{"compound": "single Co atom adsorbed at the B step edge (triangular microfacet) of Au(111)", "method": "transition-state theory on PBEsol with r2SCAN+rVV10's prefactor", "remark": "the same calculation in r2SCAN+rVV10 missed its lab check on barriers", "ledge-diffusion hop rate per path along the step bottom at 25 °C [s⁻¹]": 3.6e+06, "ledge-diffusion hop rate per path along the step bottom at 100 °C [s⁻¹]": 5.4e+07, "ledge-diffusion hop rate per path along the step bottom at 250 °C [s⁻¹]": 1.2e+09, "ledge-diffusion hop rate per path along the step bottom at 400 °C [s⁻¹]": 6.6e+09}
{"compound": "single gold adatom at a close-packed step of Ag(100)", "method": "transition-state theory on PBEsol with r2SCAN+rVV10's prefactor", "remark": "the same calculation in r2SCAN+rVV10 missed its lab check on barriers", "ledge-diffusion hop rate per path along the step bottom at 25 °C [s⁻¹]": 460000, "ledge-diffusion hop rate per path along the step bottom at 100 °C [s⁻¹]": 1e+07, "ledge-diffusion hop rate per path along the step bottom at 250 °C [s⁻¹]": 3.4e+08, "ledge-diffusion hop rate per path along the step bottom at 400 °C [s⁻¹]": 2.4e+09}
{"compound": "single indium adatom at a close-packed step of Mo(110)", "method": "transition-state theory on r2SCAN+rVV10", "remark": "this method missed its lab check on barriers; the slab's magnetism may be an artefact", "ledge-diffusion hop rate per path along the step bottom at 25 °C [s⁻¹]": 1.4e+07, "ledge-diffusion hop rate per path along the step bottom at 100 °C [s⁻¹]": 1.5e+08, "ledge-diffusion hop rate per path along the step bottom at 250 °C [s⁻¹]": 2.2e+09, "ledge-diffusion hop rate per path along the step bottom at 400 °C [s⁻¹]": 9.8e+09}
{"compound": "a single Mg adatom at a B step (with a triangular microfacet) of Ir(111)", "method": "transition-state theory on r2SCAN+rVV10", "remark": "this method missed its lab check on barriers; the program warned about an electronic state", "ledge-diffusion hop rate per path along the step bottom at 25 °C [s⁻¹]": 5.9e+07, "ledge-diffusion hop rate per path along the step bottom at 100 °C [s⁻¹]": 5e+08, "ledge-diffusion hop rate per path along the step bottom at 250 °C [s⁻¹]": 5.8e+09, "ledge-diffusion hop rate per path along the step bottom at 400 °C [s⁻¹]": 2.2e+10}